Crystal, Case, Method, Remark, Migration energy of the Cu–vacancy pair on Ru sites along [21̄1̄0] [eV], Migration energy of the Cu–vacancy pair on Ru sites along [011̄0] [eV], Cu interstitial(cy) migration barrier along [21̄1̄0] [eV], Cu interstitial(cy) migration barrier along [011̄0] [eV]
Cu diffusion along the coincidence interface of Ru(0001) with O-terminated α-quartz SiO2(0001), "matched at 13:4 surface cells, rotated by 13.9°, SiO2 strained by -0.9% and -0.9%", PBEsol, the same calculation in r2SCAN missed its lab check; an idealized interface, 2.62, 2.62, 0.75, 0.75